Computed values

Calculations on V_O near the a-HfO₂/a-SiO₂ interface, model 2 (1.0 Å into the amorphous HfO2 from interface 1, total charge +1, reaction: H in the O vacancy → the vacancy + H on a nearby anion) with DFT-r2SCAN (remark: one path at one site in one model; only H's modes are counted; not checked against measurements) yield a zero-point correction to the forward barrier (with hydrogen) of -0.048 eV, a zero-point correction to the forward barrier (with deuterium) of -0.034 eV, a zero-point correction to the reverse barrier (with hydrogen) of -0.159 eV, a zero-point correction to the reverse barrier (with deuterium) of -0.113 eV, a zero-point correction to the reaction energy (with hydrogen) of 0.111 eV and a zero-point correction to the reaction energy (with deuterium) of 0.079 eV.

With rev-vdW-DF2, we obtain for CHC adsorbed on Co/Si-terminated CoSi(100) precovered with 16.2 Si per nm² (1.17 nm² cell) (remark: this method missed its lab check on clean surfaces; the surface itself rearranges; the layer rearranges into a lower form than its reference; the layer is metastable) a formation energy (against CH4(g) and H2(g)) of 2.23 eV and a change in adsorption energy from the clean surface (positive if weaker) of -1.03 eV.

Calculations on GaEt3 adsorbed on amorphous HfO2 with 6.7 OH per nm² (coverage 0.84 per nm², intact) with HSE06-D3//r2SCAN+rVV10 (remark: not checked against measurements; one small patch, and a learned potential made the glass) yield an adsorption energy (negative if bound) of -1.57 eV.

Calculations on 3C-SiC (F-43m) with Ga on 3.12% of the Si sites (1.5×10²¹ cm⁻³) (periodic array of neutral dopants, at the undoped r2SCAN lattice, no spin-orbit coupling) with TASK on r2SCAN geometries (remark: not checked against measurements) yield a shift of the valence band edge on doping (aligned at the host's cores) of 0.137 eV, a spectral weight kept by the valence band edge of 89 %, a share of the valence band edge on Ga of 4.3 %, a shift of the conduction band edge on doping (aligned at the host's cores) of 0.115 eV, a spectral weight kept by the conduction band edge of 98 % and a share of the conduction band edge on Ga of 2.2 %.

Calculations on an erbium atom occupying a zirconium lattice site in orthorhombic lead zirconium oxide with DD-RSH-CAM (remark: this charge state isn't settled) yield a distance from the Er atom to its nearest neighbour, O (charge +2) of 2.20 Å, a displacement of the Er atom from the lattice site (charge +2) of 0.07 Å, a distance from the Er atom to its nearest neighbour, O (charge +1) of 2.17 Å, a displacement of the Er atom from the lattice site (charge +1) of 0.04 Å, a distance from the Er atom to its nearest neighbour, O (charge -1) of 2.14 Å and a displacement of the Er atom from the lattice site (charge -1) of 0.05 Å.

With PBEsol ΔSCF on HSE06 geometries, we obtain for an O atom (bonded to 2 Si at 1.70 to 1.71 Å and 1 Zr at 2.36 Å; 1.4 Å into the amorphous SiO2 from the interface) in a stack of amorphous ZrO2 on amorphous SiO2 (remark: atoms' shifts narrowly missed their lab check; one small model of the interface; includes this model's interface dipole) a core-level O 1s binding-energy shift (relative to the mean line inside the amorphous ZrO2) of 2.15 eV, an initial-state part of the O 1s shift (relative to the mean line inside the amorphous ZrO2) of 1.07 eV and a final-state (screening) part of the O 1s shift (relative to the mean line inside the amorphous ZrO2) of 1.08 eV.

With transition-state theory on optB88-vdW//r2SCAN+rVV10, we obtain for the reaction C4H11O3Si* + H* → C4H10 + H2O3Si* at a full inhibitor layer of butyltrihydroxysilane (bound by Si(nBu)(OH)3 + NH2* → SiC4H11O3* + NH3; 3.4 per nm²) on amorphous Si3N4 with 4.3 NH2 and 4.3 NH per nm² (1.16 nm² cell) (remark: r2SCAN+rVV10 missed its lab check on layers' densities and losses; its edge-sharing tetrahedra may be unusually reactive; one patch of a glass that a learned potential made; the slab has a lower form) a log10 of the net rate per site in s⁻¹, ignoring competing reactions (150 °C) of -23.7, a log10 of the net rate per site in s⁻¹, ignoring competing reactions (250 °C) of -16.9, a log10 of the net rate per site in s⁻¹, ignoring competing reactions (350 °C) of -12.2 and a log10 of the net rate per site in s⁻¹, ignoring competing reactions (450 °C) of -8.8.

With PBE0-D3(BJ)//ωB97X-D3(BJ), we obtain for the electron-induced cleavage of a free C₂F₅CH₂OH molecule into neutral CF₃CF₂CH₂, the OH⁺ fragment ion and 2 outgoing electrons (parent molecule: 2,2,3,3,3-pentafluoro-1-propanol) a thermochemical threshold energy at 0 K of 16.82 eV.

With rev-vdW-DF2//r2SCAN+rVV10, we obtain for MoCl5 adsorbed on a full inhibitor layer of 2,2,6,6-tetramethyl-3,5-heptanedione (enol) (bound by Hthd + OH* → C11H19O2* + H2O; 1.4 per nm²), less one molecule per cell, on amorphous SiO2 with 4.1 OH per nm² (1.45 nm² cell) (remark: not checked against measurements; one patch of a glass that a learned potential made; the slab has a lower form) a molecular adsorption energy (negative if bound) of -1.09 eV.

Calculations on gaseous GeCl2(NMe2)⁻ (singlet, anion of: dichloro(dimethylamido)germanium) with ωB97X-D3(BJ) yield a shortest Ge-Cl distance (center to ligand) of 2.306 Å, a longest Ge-Cl distance (center to ligand) of 2.361 Å, a Ge-N distance of 1.896 Å, a Cl-Ge-Cl angle of 96 degrees, a smallest Cl-Ge-N angle of 96 degrees and a largest Cl-Ge-N angle of 97 degrees.

With DFT-r2SCAN, we obtain for Si [Fd-3m] (in shear on (111) along [1-10], other stresses relaxed) a stiffness of the softest long-wavelength acoustic wave (at 24.5% shear strain) of 9.1 GPa.

With ωB97M-V//ωB97X-D3(BJ), we obtain for S atom loss from the rearranged gas-phase MoS₃⁺ ion to give MoS₂⁺ (remark: not checked against measurements; the double hybrid and the other functionals disagree; unsure, as CCSD(T) disagrees; spin-contaminated) a dissociation energy at 0 K of 3.80 eV.

With r2SCAN+rVV10, we obtain for a rearranged configuration of a-InGaZnO₄ with surface OH after HCl adsorption at 1.7 molecules/nm² (1.16 nm² cell) (remark: a rebuilt layer, which a real surface needn't reach; one patch of a glass that a learned potential made) a mean Bader charge (added Cl bonded to 1 Ga) of -0.62 e and a mean Cl-Ga bond length (added Cl bonded to 1 Ga) of 2.179 Å.

With HSE06 on r2SCAN geometries, we obtain for a Zn atom (bonded to 4 O at 1.90 to 2.14 Å) in amorphous mixed oxide of indium, gallium and zinc in the atomic proportions 1:2:1 (defect-free, quenched sample 3) (remark: such values missed their lab check; a learned potential made the glass; the sign means little, as η is near 1) a quadrupole coupling C_Q of ⁶⁷Zn of -26.1 MHz.

With r2SCAN ΔSCF on r2SCAN+rVV10 geometries, we obtain for a C atom (bonded to H, O and 2 C) of intact adsorbed iPrOH on pristine W(110) (coverage 0.88 per nm²) (remark: not checked against measurements) a core-level C 1s binding-energy shift (relative to C bonded to H, O and 2 C in gaseous iPrOH, after adding the adsorbate-free surface's work function) of -0.51 eV, an initial-state part of the C 1s shift (relative to C bonded to H, O and 2 C in gaseous iPrOH, after adding the adsorbate-free surface's work function) of 1.82 eV and a final-state (screening) part of the C 1s shift (relative to C bonded to H, O and 2 C in gaseous iPrOH, after adding the adsorbate-free surface's work function) of -2.33 eV.

Calculations on a surface Ru atom (bonded to 9 Ru, and to 2 C and Ru of the adsorbate; level with the adsorbate-free surface's top heavy atom) beside reacted tricarbonyl(1,3-cyclohexadiene)ruthenium (split into C8H8O2Ru (on Ru) and CO (on Ru)) on pristine Ru(0001) (coverage 0.99 per nm²) with r2SCAN+rVV10 (remark: other products may be lower) yield a shortest bond length Ru-Ru of 2.58 Å, a longest bond length Ru-Ru of 2.82 Å, a shortest bond length Ru-C (to the adsorbate) of 2.18 Å, a longest bond length Ru-C (to the adsorbate) of 2.33 Å and a bond length Ru-Ru (to the adsorbate) of 2.55 Å.